First-principles data

- KCr₂H₇ (Amm2): r²SCAN energy of formation -0.09 eV/atom
- EuTaO4 (C2/c): r²SCAN volume 12.7 Å³/atom
- alpha-rhombohedral boron: GGA-PBE energy of formation 0.00 eV/atom; vs experiment: B (amorphous): formation enthalpy 0.9 kcal/mol, or 0.039 eV/atom (298 K, relative to crystalline beta boron)
- K2NaAlAs2 (Ibam): DD-r2SCANH with spin-orbit coupling calculated band gap 2.42 eV
- FrKAu2Cl6 (P21/m): HSEsol volume 30.4 Å³/atom
- Cs₂KCeCl₆ (Fm3̄m): r²SCAN calculated least direct gap 1.22 eV
- V5O8 (C2/m): r2SCAN+U density 4.60 g/cm³, energy above competing phases 73 meV/atom
- VCoSi (Pnma): the RPA on formation and cohesion (on PBEsol's orbitals) cohesive energy by the RPA 5.11 eV per atom